DFT results

Calculations on monoclinic C1 Ge7 (C2/m) (+2.25% isotropic strain within the (001) plane) with GFN1-xTB (tight binding) yield an average volume per atom of 21.8 A^3/atom.

Calculations on hexagonal Cu3 Sn1 (P6₃/mmc) (+3% [1-100] uniaxial strain, lateral dimensions fixed) with MACE-MPA-0 (machine-learned potential) (remark: without LO-TO splitting) yield a highest Γ-point phonon frequency of 181 cm-1.

With DFT (r2SCAN), we obtain for cubic Al1 Ga6 In1 Sb8 (F-43m) (at 2 GPa) an average volume per atom of 28.7 A^3/atom.

With DFT (PBEsol), we obtain for orthorhombic Bi1 O6 Pb2 Ta1 (Pmm2) a hole conductivity effective mass (directional harmonic mean) of 1.370 m0.

With DFT (r2SCAN), we obtain for orthorhombic Bi2 O8 Sb1 Ta1 (Pmmm) a calculated density of 8.251 g/cc and a nearest-neighbor distance averaged over all atoms of 2.045 Å.

Calculations on InAlPAs (R3m) with optB88-vdW yield an average volume per atom of 25.0 A^3/atom.

Calculations on tetragonal Ca2 Cl3 P1 Sn1 (P4/mmm) with PET-MAD-S 1.6 (machine-learned potential) yield a ΔE_f of -1.76 eV/atom.

Calculations on a two-dimensional crystal of gallium monosulfide with DFT (PBE) yield a mean in-plane stiffness (2D Young's modulus) of 78.12 N/m.